ordered In0.25Ga0.25Al0.5N (space group P-42m, #111), under uniaxial strain of +1.6% in the [001] direction, other dimensions fixed / LDA / hole effective mass mh* harmonically averaged over directions: 0.470 m_e
SrGa2Se4 (space group Cccm, #66), +2.4% biaxial strain parallel to (010) / PBEsol / hole effective mass mh* harmonically averaged over directions: 0.669 m_e / energy relative to the unstrained structure: 6.712 meV/atom / avg. in-plane stress (+ = tension): 1.740 GPa
ordered Sr3Si0.5Ge0.5O (space group Imm2, #44) / PBE (remark: doubtful: the gap is so narrow that the bands may be inverted) / hole effective mass mh* harmonically averaged over directions: 0.087 m_e
Al3Sb2As (space group I-4m2, #119) / optB88-vdW / hole effective mass mh* harmonically averaged over directions: 0.171 m_e / GH: 31.77 GPa / VRH-averaged elastic modulus E: 79.88 GPa / elastic constant C11: 103.6 GPa / elastic constant C12: 21.06 GPa
NaCuO (space group P4/mmm, #123) / PBE (remark: doubtful) / hole effective mass mh* harmonically averaged over directions: 2.078 m_e
MgTaNbO6 (space group P4_2nm, #102) / PBEsol / hole effective mass mh* harmonically averaged over directions: 1.969 m_e
Ge3HfF10 (space group Pmmm) / GLLB-SC (remark: doubtful) / hole effective mass mh* harmonically averaged over directions: 2.249 m_e
ordered BaZr0.5Ti0.5O3 (space group Amm2, #38), uniaxial strain ε = -1% along [100] / LDA / hole effective mass mh* harmonically averaged over directions: 1.360 m_e
Sr3Al3Si2TaO14 (space group P321) / PBEsol (remark: doubtful) / hole effective mass mh* harmonically averaged over directions: 2.808 m_e
ordered Sc0.6Al0.4N (space group Immm, #71), +1% biaxial strain parallel to (001) / PBEsol / hole effective mass mh* harmonically averaged over directions: 0.390 m_e / energy relative to the unstrained structure: 3.113 meV/atom / avg. in-plane stress (+ = tension): 5.004 GPa
ordered ScGa0.5Al0.5O3 (space group P-6m2, #187), uniaxial strain ε = +0.8% along [0001] / PBE / hole effective mass mh* harmonically averaged over directions: 1.184 m_e
gamma-Si3N4 (space group Fd-3m, #227), -1.6% biaxial strain parallel to (110) / r2SCAN (remark: doubtful) / hole effective mass mh* harmonically averaged over directions: 0.673 m_e
Al5InSb6 (space group P31m, #157) / r2SCAN / hole effective mass mh* harmonically averaged over directions: 0.216 m_e
ordered PbZr0.5Hf0.5O3 (space group Amm2, #38) / PBEsol / hole effective mass mh* harmonically averaged over directions: 0.573 m_e
ordered Cd0.2Mg0.8O (space group I-4m2, #119), -2.4% biaxial strain parallel to (001) / SCAN (remark: doubtful) / hole effective mass mh* harmonically averaged over directions: 1.562 m_e
B3Ta3N8 (space group Pm) / PBE (remark: doubtful) / hole effective mass mh* harmonically averaged over directions: 1.080 m_e